Crystal	Space group	Case	Theory	Remark	Isotropic ¹⁴N hyperfine coupling a [MHz]	Axial ¹⁴N hyperfine coupling b (A∥ = a + 2b) [MHz]	Quadrupole coupling eQVzz/h of ¹⁴N [MHz]	Net spin on the atom (in its Voronoi cell) [electrons]
4H-carborundum	P6₃mc, No. 186	N substituting for C neighboring a N interstitial defect (N_C–Nᵢ), 4H polytype, charge +1, spin 1/2, on the quasi-cubic site of C, about Cs symmetry, nucleus: N with 1 C at 1.38 Å and 2 Si at 1.67 to 1.72 Å, part of the defect, 1.38 Å from the atom with the most spin	PBEsol on HSE06 geometries	-	-2.70	4.25	-3.10	0.075
sinoite (disilicon dinitride oxide)	-	B substituting for Si neighboring a N vacancy defect (B_Si–v_N), charge -1, spin 1/2, about C1 symmetry, nucleus: N with 3 Si at 1.71 to 1.83 Å, 3.2 Å from the atom with the most spin	DD-PBE0 on HSE06 geometries	this charge is never the stable one	28.9	1.66	-2.36	0.045